Calculated properties

[HSE] GaN (gallium nitride), (Fe_Ga–Mg_Ga) defect complex, charge 0, spin 2, about Cs symmetry, nucleus: Ga with 4 N at 1.94 to 1.96 Å, 3.21 Å from the atom with the most spin, mean of 2 alike (remark: the isotropic part lacks core polarization): ⁶⁹Ga isotropic hyperfine coupling = 10.1 MHz, ⁶⁹Ga anisotropic hyperfine parameter b (A∥ = a + 2b) = 1.38 MHz
[DD-PBE0 on HSE06 geometries] monoclinic gallium oxide, Pd_Ga, charge -1, spin 1, on the Ga site with 6 O at a mean 2.00 Å, about Cs symmetry, nucleus: Ga with 4 O at 1.84 Å, 3.29 Å from the atom with the most spin (remark: the isotropic part lacks core polarization): ⁶⁹Ga isotropic hyperfine coupling = -4.26 MHz, ⁶⁹Ga anisotropic hyperfine parameter b (A∥ = a + 2b) = -0.30 MHz
[PBEsol on HSE06 geometries] GaAs (gallium arsenide), (Ga_As–Ga_As) defect complex, charge +1, spin 1/2, about Cs symmetry, nucleus: Ga with 5 Ga at 2.38 to 2.91 Å, part of the defect, 2.91 Å from the atom with the most spin (remark: the ground state is unsure; the isotropic part lacks core polarization): ⁶⁹Ga isotropic hyperfine coupling = -0.92 MHz, ⁶⁹Ga anisotropic hyperfine parameter b (A∥ = a + 2b) = -1.72 MHz